Calculated properties

Formula  Space group  Functional  Result
monoclinic Au2MgF8  C2/m  r2SCAN+rVV10  hole mass (along c) 1.6 m_e; hole mass (along b) 22 m_e
tetragonal MnNdAsO  P4/nmm  DFT (r2SCAN)  hole mass (in the ab plane) 0.50 m_e; hole mass (along c) 16 m_e
tetragonal AgBaTeCl  P4/nmm  r2SCAN+rVV10  hole mass (in the ab plane) 0.59 m_e; hole mass (along c) 5.0 m_e
BaSb(PO4)2  P-3  DFT (r2SCAN)  hole mass (in the ab plane) 25 m_e
orthorhombic InCaP  Pnma  r2SCAN+rVV10  hole mass (along c) 0.11 m_e; hole mass (along a) 0.33 m_e; hole mass (along b) 1.3 m_e
tetragonal Ag2NaPSe4  I-42m  r2SCAN+rVV10  hole mass (in the ab plane) 0.55 m_e; hole mass (along c) 0.54 m_e
Rb2Tl3GaBr6  C2/m  r2SCAN+rVV10  hole mass (along c) 0.51 m_e; hole mass (along b) 0.59 m_e; hole mass (normal to the bc plane) 13 m_e
zuktamrurite (iron diphosphide)  -  DFT (r2SCAN)  hole mass (along b) 1.9 m_e; hole mass (along a) 2.0 m_e; hole mass (along c) 2.9 m_e
monoclinic FeMgTlCl5  C2/c  r2SCAN+U+rVV10  hole mass (along [101]) 5.1 m_e; hole mass (at 5° from [10−1]) 17 m_e
tetragonal CdTl2SiS4  I-42m  r2SCAN+rVV10  hole mass (in the ab plane) 0.60 m_e; hole mass (along c) 3.6 m_e
NH4B5O6(OH)4·2H2O  Aea2  r2SCAN+rVV10  hole mass (along a) 14 m_e; hole mass (along c) 22 m_e; hole mass (along b) 24 m_e
triclinic C13H11NO5  P-1  r2SCAN+rVV10  hole mass (along a) 2.5 m_e; hole mass (along b) 6.5 m_e
molybdomenite (lead selenite)  -  DFT (r2SCAN)  hole mass (at 4° from [10−1]) 1.1 m_e; hole mass (at 25° from the normal to the bc plane) 1.8 m_e; hole mass (along b) 6.8 m_e
rhombohedral PuIClF  R3m  r2SCAN+rVV10  hole mass (in the ab plane) 14 m_e
triclinic C15H12O5  P-1  r2SCAN+rVV10  hole mass (at 16° from [110]) 5.7 m_e; hole mass (at 11° from [1−10]) 16 m_e; hole mass (at 3° from the normal to the ab plane) 42 m_e
orthorhombic ScOCl (scandium oxychloride)  Pmmn  r2SCAN+rVV10  hole mass (along b) 1.4 m_e; hole mass (along a) 1.5 m_e; hole mass (along c) 6.8 m_e
monoclinic CrAuSe4  P2/m  DFT (r2SCAN)  hole mass (at 3° from the normal to the bc plane) 0.34 m_e; hole mass (along b) 0.63 m_e; hole mass (at 3° from c) 0.81 m_e
rhombohedral IrMg3O6  R-3  DFT (r2SCAN)  hole mass (in the ab plane) 2.6 m_e; hole mass (along c) 5.6 m_e
K3Ni(CO3)(PO4)  Pmmn  r2SCAN+U  hole mass (along b) 12 m_e; hole mass (along a) 16 m_e; hole mass (along c) 19 m_e
monoclinic MoCaSr2O6  C2/m  DFT (r2SCAN)  hole mass (at 12° from [10−1]) 2.2 m_e; hole mass (at 23° from [101]) 5.7 m_e; hole mass (along b) 5.7 m_e
triclinic CoTa3P6O24  P1  r2SCAN+U  hole mass (at 11° from the normal to the ab plane) 12 m_e; hole mass (at 13° from the normal to the bc plane) 18 m_e; hole mass (at 11° from b) 25 m_e
rhombohedral SnRbSb  R3m  r2SCAN+rVV10  hole mass (in the ab plane) 1.2 m_e; hole mass (along c) 0.13 m_e
orthorhombic B3N3H3Br3  Pnma  r2SCAN+rVV10  hole mass (along c) 1.4 m_e; hole mass (along b) 8.6 m_e; hole mass (along a) 11 m_e
orthorhombic NaSnBr3 (sodium tin bromide)  Cmc2_1  r2SCAN+rVV10  hole mass (along a) 1.0 m_e; hole mass (along c) 1.4 m_e; hole mass (along b) 9.8 m_e
trigonal VCaLiF6  P312  r2SCAN+U  hole mass (along c) 34 m_e
NaInSe2  R-3m  DFT (r2SCAN)  hole mass (in the ab plane) 0.52 m_e; hole mass (along c) 4.5 m_e
FrAuNpTe3  Cmcm  r2SCAN+rVV10  hole mass (along a) 0.49 m_e; hole mass (along c) 2.6 m_e
tetragonal PtRa2H4  I4/mmm  DFT (r2SCAN)  hole mass (in the ab plane) 0.94 m_e; hole mass (along c) 5.7 m_e
monoclinic Sr3SbP  P2_1/c  r2SCAN+rVV10  hole mass (along b) 0.86 m_e; hole mass (at 2° from the normal to the ab plane) 2.9 m_e; hole mass (at 2° from a) 6.9 m_e
monoclinic V2MgSe4  C2/m  DFT (r2SCAN)  hole mass (along b) 1.4 m_e; hole mass (at 8° from the normal to the bc plane) 1.9 m_e; hole mass (at 8° from c) 2.8 m_e
triclinic C15H15FN4O2S2  P-1  r2SCAN+rVV10  hole mass (at 19° from [1−1−1]) 40 m_e
tetragonal TiThO4  I4_1/amd  DFT (r2SCAN)  hole mass (in the ab plane) 1.0 m_e; hole mass (along c) 1.9 m_e